## InGa<sub>2</sub>BAs<sub>3</sub>P (Cm)
vdW-DF2 results
remark: doubtful: it includes the strain energy of another functional's geometry
enthalpy of mixing ΔH<sub>mix</sub> from the Cm end members InGa<sub>2</sub>BAs<sub>4</sub> and InGa<sub>2</sub>BP<sub>4</sub>: 9.729 meV/atom

## InGa2BAsP3 (Cm)
MS1 results
enthalpy of mixing ΔH<sub>mix</sub> from the Cm end members InGa<sub>2</sub>BAs<sub>4</sub> and InGa<sub>2</sub>BP<sub>4</sub>: 33.85 meV/atom